[r2SCAN] TaN [No. 189], He in an interstitial position (He_i), a further low-energy site, He surrounded by 1 Ta and 3 N, offset 1.57 Å from the closest undisplaced Ta position: nearest He–Ta separation = 1.71 Å, nearest He–N separation = 1.74 Å